First-principles data

| Compound | Space group | Theory | Computed band gap [eV] |
|---|---|---|---|
| orthorhombic La3CoGa10 | #71 | DFT (PBEsol) | 0.0 |
| InGa2AlO6 | C2/c | DFT (PBEsol) | 2.0 |
| trigonal Sr3Si6O9N4 | #143 | hybrid DFT (HSE06) | 5.8 |
| tetragonal Sc5SiTe4 | #87 | r2SCAN+rVV10 | 0.0 |
| MgCr2S4 | C2/m | hybrid DFT (HSE06) | 2.3 |
| tetragonal Mg2CdZnSe4 | #121 | r2SCANh | 2.8 |
| monoclinic Sr3WO6 | #14 | hybrid DFT (HSE06) | 4.5 |
| triclinic GaSiO3 | #1 | hybrid DFT (HSE06) | 4.8 |